At the r2SCAN+U+rVV10 level, Cl6CoNiRb (P312, #149) shows an average atomic basin volume of rubidium from Bader analysis of 28.2 Å3, an average atomic basin volume of nickel from Bader analysis of 10.0 Å3, an average atomic basin volume of cobalt from Bader analysis of 8.7 Å3 and an average atomic basin volume of chlorine from Bader analysis of 27.7 Å3.

At the r2SCAN+U level, F11Ni6O (Cm, #8) shows an average atomic basin volume of nickel from Bader analysis of 8.7 Å3, an average atomic basin volume of oxygen from Bader analysis of 12.5 Å3 and an average atomic basin volume of fluorine from Bader analysis of 12.3 Å3.

According to r2SCAN, Co4InTi3 (P4/mmm, #123) has an average atomic basin volume of titanium from Bader analysis of 9.8 Å3, an average atomic basin volume of cobalt from Bader analysis of 15.7 Å3 and an average atomic basin volume of indium from Bader analysis of 17.0 Å3.

According to r2SCAN, NbW2 (I4/mmm) has an average atomic basin volume of niobium from Bader analysis of 14.1 Å3 and an average atomic basin volume of tungsten from Bader analysis of 17.7 Å3.